Compound & Symmetry & System & Theory & Result \\
\hline
β-SeO2 & Pmc21 & +0.8% biaxial strain in the (001) plane & rVV10 & E$_{strain}$ 0.400 meV per atom; mean in-plane stress σ$_∥$ (positive = tensile) 0.555 GPa \\
ilmenite zinc metastannate & - & +1.2% uniaxial strain parallel to [0001] & rigid-ion Morse (force field) & E$_{strain}$ 1.003 meV per atom; axial stress under uniaxial loading (tensile positive) 2.357 GPa \\